Computed values

1. amorphous InGaO_x (In/Ga = 1/2), O atom (bonded to 2 Ga; to 1 In and 2 Ga without the defect; 3.69 Å from the defect) at an O vacancy holding one H (charge +1; as H on metal; the missing O was bonded to 2 In and 1 Ga; nearest metals Ga at 1.9 Å, In at 2.7 Å, Ga at 3.0 Å, Ga at 3.2 Å and In at 3.2 Å): HSE06 on r2SCAN geometries (remark: such values missed their lab check; a learned potential made the glass) electric quadrupole coupling constant C_Q of the O-17 nucleus 4.33 MHz
2. amorphous In-Ga-Zn-O (In:Ga:Zn = 2:1:3), O atom (bonded to 1 In, 1 Ga and 1 Zn; to 2 In, 1 Ga and 1 Zn without the defect; 3.67 Å from the defect) at an O vacancy (charge +2; the missing O was bonded to 3 In and 1 Zn; nearest metals Zn at 2.1 Å, In at 2.2 Å, In at 2.4 Å, In at 2.6 Å and In at 3.5 Å): HSE06 on r2SCAN geometries (remark: such values missed their lab check; a learned potential made the glass; includes a lasting rearrangement of the glass) electric quadrupole coupling constant C_Q of the O-17 nucleus 5.26 MHz
3. amorphous GaZnO_x (Ga/Zn = 2/1), O atom (bonded to 3 Ga at 1.83 to 1.87 Å), defect-free, quenched sample 5: LAK on r2SCAN geometries (remark: such values missed their lab check; a learned potential made the glass) electric quadrupole coupling constant C_Q of the O-17 nucleus 4.12 MHz
4. amorphous InGaO_x (In/Ga = 2/1), O atom (bonded to 3 In; 2.75 Å from the defect) at interstitial H (charge -1; as a hydroxyl; nearest metals Ga at 2.5 Å, In at 2.6 Å, In at 2.7 Å, Ga at 2.8 Å and In at 3.5 Å): HSE06 on r2SCAN geometries (remark: such values missed their lab check; a learned potential made the glass; it may ionize in a larger cell; metals trap two of the electrons, and in HSE06 such forms are almost never as stable as charge +1) electric quadrupole coupling constant C_Q of the O-17 nucleus 4.43 MHz